First-principles data

cubic Ni3GaAl3 (Ia-3d) | DFT-r2SCAN | formation energy from the elements -0.6 eV atom⁻¹